Computed values

compound, symmetry, system, method, density of states within about 0.4 eV of the Fermi level [states/eV per atom]
hexagonal SrAuAs, #187, "neutral arsenic-on-gold antisite defect, 24-site supercell", r2SCAN, 0.188
triclinic TaW, #2, -, PBEsol, 0.694
monoclinic Pt2GaSi, #11, "neutral gallium self-interstitial, 32-site supercell", HSE12s, 0.177
tetragonal MgLaRu2Ge2, #99, "neutral germanium-on-magnesium antisite defect, 24-site supercell", HSE06, 0.328